DFT results

Calculations on PuZr2N4 (space group Cmcm) with r²SCAN yield a magnetic moment of 0.0 Bohr magnetons per atom.
With r2SCAN+rVV10, we obtain for Ba6Bi3O2 (space group I4/mmm) a magnetic moment of 0.0 Bohr magnetons per atom.
Calculations on K<sub>4</sub>MnNp<sub>3</sub>S<sub>8</sub> (space group R-3m) with r2SCAN+rVV10 yield a magnetic moment of 0.4 Bohr magnetons per atom.
With r²SCAN, we obtain for La<sub>5</sub>Ga<sub>2</sub> (space group C2/c) a magnetic moment of 0.2 Bohr magnetons per atom.